Ga5AlP2As4 (space group R3, No. 146), +3.6% axial strain along [1-100] at fixed cross-section by HSE06 => calculated band gap Eg 1.27 eV
ordered Al0.25Ga0.75OF (space group P3m1, No. 156) by DD-RSH-CAM => calculated band gap Eg 7.21 eV
face-centered cubic Pd, +1.6% axial strain along [111] at fixed cross-section by HSE06 => calculated band gap Eg 0.00 eV [observed: unstrained Pd (Fm-3m): band gap = 0 eV (a metal, no gap)]
Ca2RhLiN (space group P4/mmm, No. 123) by HSE06 => calculated band gap Eg 0.00 eV
SiSSe (space group C2/m, No. 12), under 3 GPa pressure by r2SCAN+D3(BJ) => calculated band gap Eg 2.09 eV
Li2MgSnS4 (space group P2/m, No. 10), in the Li2MgSnSe4 lattice by PBEsol => calculated band gap Eg 0.64 eV
ordered Cd0.125Zn0.875Se0.25Te0.75 (space group Pmm2, No. 25), (010)-plane biaxial strain: +1.6% by HSE06 => calculated band gap Eg 1.76 eV
In7P6Sb (space group R3m, No. 160), applied [1-100]–[11-20] shear of +1.5% by PBEsol => calculated band gap Eg 0.00 eV
LuCuO2 (space group P6_3/mmc, No. 194), (10-10)-plane biaxial strain: -0.5% by PBEsol+D3(BJ) => calculated band gap Eg 2.44 eV
Ti3NbCN3 (space group Pmm2) by HSE06 => calculated band gap Eg 0.00 eV
TlSbCl6 (space group C2/m, No. 12) by HSE06 => calculated band gap Eg 2.99 eV
rocksaline MgMoN2, (0001)-plane biaxial strain: +1% by PBEsol => calculated band gap Eg 0.54 eV